Calculated properties

According to transition-state theory on optB88-vdW//r2SCAN+rVV10, the reaction [C4H7O]* + Hf(NMe2)4 → NMe2* + [C4H7O]Hf(NMe2)3* (Hf(NMe2)4 = tetrakis(dimethylamido)hafnium) at a full inhibitor layer of butanal (bound by butanal → C4H7O* + ½ H2; 3.8 per nm²), less one molecule per cell, on bare Ru(0001) (1.57 nm² cell, gas at 10 Pa) (remark: not checked against measurements; from a constrained structure, not a true saddle; with estimated vibrations) has an Arrhenius activation energy E_a with the adsorbed state as initial state, T = 250 °C of 0.61 eV, a log10(k/s⁻¹) from the adsorbed state at 250 °C of 7.2, a log10 of the rate constant of the reverse reaction in s⁻¹ at 250 °C of -0.5 and a lg(r_f / s⁻¹) per site, reverse reaction excluded, T = 250 °C of -2.9.

At the RPA@PBEsol//r2SCAN+rVV10 level, HfCl4 adsorbed on amine-functionalized monoclinic HfO2(001) with bridging NH2 and bridging OH at 3.8 and 3.8 per nm², respectively (coverage 0.95 per nm², intact) (remark: not checked against measurements; the surface is metastable, as it has a lower form) shows an E_ad (negative values indicate attraction to the surface) of -2.16 eV.

According to DFT (PBEsol), a cluster of 5 Ti atoms on adsorbate-free tetragonal W2N(001) isostructural with β-Mo2N (remark: the surface is metastable, as it has a lower form; the same calculation in r2SCAN+rVV10 missed its lab check; reactions weren't searched for, so a lower one may exist) has an energy of the configuration with broken surface bonds relative to the lowest-energy intact one of -0.66 eV.

At the rev-vdW-DF2 level, TiCp2 adsorbed on N/Ti-terminated TiN(100) shows a net Bader charge of the adsorbate of 0.03 e, an adsorption-induced work function change at a coverage of one adsorbate per 1.34 nm² of -0.10 eV and a highest-frequency harmonic mode of the adsorbate of 3165 cm-1.

At the ωB97M-V//PBE0-D3(BJ) level, the gas-phase reaction SiMe4 + H2S → SiMe3(SH) + CH4 (remark: not checked against measurements; the barrier from the reactants' complex may be much higher) shows a ΔH^‡ at 298 K for one step, referenced to isolated reactants of 216.6 kJ/mol, a Gibbs free energy of activation at 298 K and 1 bar (one step, relative to separated reactants) of 257 kJ/mol, a Gibbs free energy of activation at 500 K and 1 bar (one step, relative to separated reactants) of 286 kJ/mol and a Gibbs free energy of activation at 700 K and 1 bar (one step, relative to separated reactants) of 313 kJ/mol.

According to DD-PBE0, F on O's site in amorphous InGaZnO4 of low density (4.75 g/cm³) (at an O site originally bonded to Ga at 1.83 Å, Ga at 1.85 Å, Zn at 1.90 Å) (remark: a learned potential made the glass; not checked against measurements; one site in one model) has an O vacancy filling energy relative to ½F2 (q = 0 empty, q = +1 filled, E_F at the CBM, negative if exothermic) of -3.82 eV and an O vacancy filling energy relative to ½F2 (q = +2 empty, q = +1 filled, E_F at the CBM, negative if exothermic) of -5.82 eV.

According to DD-PBE0 on HSE06 geometries, the B–Ga complex (B_Si–Ga_Si) in quartz (SiO2) (P3221, no. 154) (charge -1, spin 1/2, about C1 symmetry) has a total net spin on boron atoms of -0.01 electrons, a total net spin on gallium atoms of -0.01 electrons, a total net spin on oxygen atoms of 1.02 electrons and a total net spin on silicon atoms of 0.00 electrons.

According to a collision-limit estimate on r2SCAN-D4//PBE0-D3(BJ), the gas-phase reaction Pd(mmp)2 → Pd(mmp) + mmp (mmp: 1-methoxy-2-methyl-2-propoxo) (remark: not checked against measurements) has a log10 of an upper bound on the high-pressure rate constant in s⁻¹ at 200 °C of -13.0, a log10 of an upper bound on the high-pressure rate constant in s⁻¹ at 300 °C of -6.8 and a log10 of an upper bound on the high-pressure rate constant in s⁻¹ at 400 °C of -2.5.

According to harmonic transition-state theory on r2SCAN+rVV10//rev-vdW-DF2, the surface reaction CH2NCCH_ads → CHCNCH_ads + H_ads on CoAl(110), Al/Co termination (remark: the same calculation in rev-vdW-DF2 missed its lab check on barriers; the slab's lower magnetic state isn't used) has a decadic logarithm of the forward rate coefficient in s⁻¹ at 200 °C of 10.8, a decadic logarithm of the forward rate coefficient in s⁻¹ at 300 °C of 11.3, a decadic logarithm of the forward rate coefficient in s⁻¹ at 400 °C of 11.6, a log10 k_b (s⁻¹ per site, unit coverages) at 300 °C of 4.6 and a log10 of the fraction of gas-phase collisions with the surface that lead to reaction at 300 °C of 0.0.

According to DFT (r2SCAN), an O atom (bonded to 2 In and 1 Zn; 3.16 Å from the defect) at an O vacancy (charge 0; the missing O was bonded to 4 Zn; nearest metals Zn at 1.7 Å, Zn at 1.8 Å, Zn at 2.0 Å, Zn at 2.1 Å and Zn at 2.8 Å) in a-InGaZnO (In:Ga:Zn = 1:1:4) (remark: not checked against measurements; a learned potential made the glass; with the core hole its sign may differ) has an initial-state O 1s core-level binding energy shift relative to the O average in the defect-free film of 0.29 eV and an O 1s binding energy shift in the initial-state approximation, relative to the same atom without the defect of -0.04 eV.

At the PBE0-D3(BJ) level, the gas-phase reaction AlEt2Cl + HF → AlEt2F + HCl (remark: not checked against measurements; the saddle lies below the separated products; the reactants first form a complex; the barrier from the reactants' complex may be much higher) shows a ΔH^‡ at 298 K for one step, referenced to isolated reactants of -42.4 kJ/mol and an activation entropy at 298 K and 1 bar for a single step, relative to separated reactants of -149 J/(mol K).

At the LDA on r2SCAN+rVV10 geometries level, an isolated slab with 6 metal-atom layers built from bulk P21/c ZrO2 in the (001) orientation (with 1 H2O taken up on each face per 27 Å² cell) (remark: the same calculation in r2SCAN+rVV10 missed its lab check) shows a surface energy σ (mean of both faces, relative to the crystal and free H2O at 0 K) of 0.36 J/m^2 and a ΔE_ads per H2O vs. the bare slab (exothermic if negative) of -2.485 eV.

At the optB88-vdW//rev-vdW-DF2 level, the reaction cyclo[C(CH3)CH2CH2CHCH]* → MeCpH* + H* on Sc/Si-terminated ScSi(010) (axes c < a < b) (MeCpH: 1-methylcyclopentadiene) (remark: not checked against measurements; the program warned about an electronic state) shows a reaction energy relative to isolated adsorbed species, without coadsorbate interactions of 0.04 eV.

At the r2SCAN+rVV10//rev-vdW-DF2 level, C2H6* → 2 CH3* on Ir(211) (remark: not checked against measurements) shows a reaction energy relative to isolated adsorbed species, without coadsorbate interactions of -1.01 eV.

According to PBEsol on r2SCAN geometries, Ni on the N site (Ni_N) in MoN (Pnma, no. 62) (remark: not checked against measurements; the perfect host can distort, which makes this less sure) has a heat of solution of nickel (references: bulk Ni, N2) of 3.87 eV.

According to scalar-relativistic LDA, a pair of neutral He and Cl atoms in vacuum (lowest electronic state found, head-on collision, by centre-of-mass energy) (remark: not checked against measurements) has a turning-point distance for a collision energy of 1000 eV of 0.183 angstrom and a turning-point distance for a collision energy of 3000 eV of 0.0928 angstrom.

According to DFT (r2SCAN), V_Si at a 90° Shockley partial in Si (Fd-3m, no. 227) (Burgers vector 1/6⟨112⟩, line along ⟨110⟩, glide plane (111), core structure: glide set, with the double-period reconstruction, one defect per 15.4 Å of line) has a bulk defect relaxation volume (q = 0) of -21.2 Å³.

According to LAK on r2SCAN geometries, an O atom (bonded to 1 In, 1 Ga and 1 Zn; 2.83 Å from the defect) at an O vacancy holding two H (charge 0; as two H on metals; the missing O was bonded to 1 In, 1 Ga and 2 Zn; nearest metals In at 1.9 Å, Zn at 2.4 Å, Zn at 2.4 Å, Ga at 2.7 Å and Zn at 3.4 Å) in amorphous In-Ga-Zn oxide (In:Ga:Zn = 1:1:2) (remark: such values missed their lab check; a learned potential made the glass; includes a lasting rearrangement of the glass) has a ¹⁷O quadrupolar coupling constant C_Q of 4.58 MHz.

According to ωB97M-V//ωB97X-D3(BJ), cleavage of the Mo(NH2)2–NH2 bond in gas-phase Mo(NH2)3 (remark: not checked against measurements) has a bond dissociation energy at 0 K of 3.61 eV.

At the HSE06 on r2SCAN geometries level, ZnO (P63mc) with Zr on 6.25% of the Zn sites (2.6×10²¹ cm⁻³) (periodic array of neutral dopants, at the undoped r2SCAN lattice, no spin-orbit coupling) (remark: not checked against measurements) shows a number of conduction-band electrons per donor of 2 and a calculated undoped host band gap of 2.514 eV.

According to LAK on r2SCAN geometries, an O atom (bonded to 4 In; 3.83 Å from the defect) at an O vacancy (charge 0; the missing O was bonded to 3 In and 1 Zn; nearest metals Zn at 1.9 Å, In at 2.1 Å, In at 2.2 Å, In at 2.7 Å and Zn at 3.3 Å) in In-Zn-O in the amorphous phase (In:Zn at. ratio 1:1) (remark: such values missed their lab check; a learned potential made the glass; the structure isn't a minimum in HSE06; it may ionize in a larger cell) has a ¹⁷O quadrupolar coupling constant C_Q of -1.71 MHz.

According to DFT (PBEsol), Zr on the Ni site (Zr_Ni) in NiSi (Pnma, no. 62) (remark: not checked against measurements) has an E_f − E_f,min for Zr sites, Ni-rich limit bounded by zero native defect formation energy of 2.71 eV, an E_f − E_f,min for Zr sites, Si-rich limit bounded by zero native defect formation energy of 0.00 eV and a formation energy relative to the most stable Zr site, at the midpoint of the chemical potential range of 0.65 eV.

According to hybrid DFT (HSE06), TaPtTe5 (Cmcm, no. 63) (r2SCAN structure, axes a < b < c) (remark: without dispersion, so weakly bound layers or chains may lie too far apart) has a ballistic conductance per unit area across the (001) plane of 0.183 ×10¹⁵ S/m², a ballistic conductance per unit area across the (100) plane of 0.256 ×10¹⁵ S/m², a ballistic conductance per unit area across the (010) plane of 0.0294 ×10¹⁵ S/m², a ballistic conductance per unit area across the (110) plane of 0.249 ×10¹⁵ S/m², a ballistic conductance per unit area across the (101) plane of 0.253 ×10¹⁵ S/m² and a ballistic conductance per unit area across the (011) plane of 0.125 ×10¹⁵ S/m².

At the r2SCAN-D4//ωB97X-D3(BJ) level, the reactant complex of the gas-phase reaction HfCpCl3 + cyclo[OSiH2OSiH2] → Hf(OSiH2OSiH2Cl)CpCl2 (singlet; second reactant: a molecular model of a siloxane ring of two Si; surface modeled: silica) (remark: not checked against measurements) shows an enthalpy change from the free reactants at 298 K of -65.1 kJ/mol.

According to hybrid DFT (HSE06), Pt2Al (Pnma, no. 62) (r2SCAN structure, axes b < a < c) has a ballistic conductance per unit area across the (001) plane of 0.521 ×10¹⁵ S/m², a ballistic conductance per unit area across the (100) plane of 0.344 ×10¹⁵ S/m², a ballistic conductance per unit area across the (010) plane of 0.480 ×10¹⁵ S/m², a ballistic conductance per unit area across the (110) plane of 0.439 ×10¹⁵ S/m², a ballistic conductance per unit area across the (101) plane of 0.410 ×10¹⁵ S/m² and a ballistic conductance per unit area across the (011) plane of 0.504 ×10¹⁵ S/m².

According to LC-ωPBE-D3(BJ)/SMD//B3LYP-D4 with no outer waters and a literature proton hydration energy, the formation of the [VOF4(H2O)]⁻ anion by H⁺ release from aqueous [VOF3(HF)(H2O)] (remark: the same calculation in ωB97M-V/SMD missed its lab check; the method's mean absolute error on like measurements is 4.1 log units) has a pK_a at 25 °C of -8.4.

At the LAK on r2SCAN geometries level, Si (Fd-3m) doped with 0.463 at.% substitutional Al (2.3×10²⁰ cm⁻³) (periodic array of neutral dopants, at the undoped r2SCAN lattice, no spin-orbit coupling) (remark: not checked against measurements) shows a hole–dopant scattering potential (rms matrix element × cell volume) for states 0.39 Å⁻¹ apart and 0.12 eV from the band edge of 120 eV Å³.

At the ωB97M-V/SMD//B3LYP-D4 level, the aqueous cleavage of the Si-O bond of SiH(OSiH3)2-OSiH3 (a cluster model of hydrogen silsesquioxane) by F⁻ (3 further explicit waters, etchant at 1 mol/L, associative path) (remark: this method missed its lab check; in ωB97M-V/SMD it lies below a neighboring minimum, so is no barrier from that side) shows a G(TS1) − G(separated reactants) for Si–F formation at 25 °C of 35.9 kJ/mol.

At the hybrid DFT (HSE06) level, N interstitial within a freestanding 1T-SnSe2 monolayer (remark: the same atoms are lower as another defect; not checked against measurements) shows a neutral defect formation energy referenced to N2 gas of 2.63 eV.

At the DD-RSH-CAM level, a Co interstitial defect (Co_i) in tetragonal PbTiO3 (remark: a lower state may be missing; a further charge may be stable; this method missed its lab check) shows a highest stable charge q of 3 e and a lowest value of q among the stable charge states of 0.00 e.

According to r2SCAN+rVV10, the 180° domain wall on (10-10) in wurtzite Al0.833Ca0.083Si0.083N (the zigzag inversion boundary IDB*, one random arrangement of 216 sites) has an a (single domain) of 3.140 angstrom and a unit-cell edge c of a single domain of 5.033 angstrom.

At the HSE06+D3(BJ)//r2SCAN+rVV10 level, the Co_6 cluster on a 1T-PtSe2 monolayer (unreacted with the surface) (remark: the same calculation in r2SCAN+rVV10 missed its lab check; a larger cell may hold a lower, longer shape; rests on an intact structure that is metastable against reacting with the surface; the program warned about an electronic state; the flat form isn't level) shows an energy of the heaped or upright form less the flat-lying form of 0.10 eV.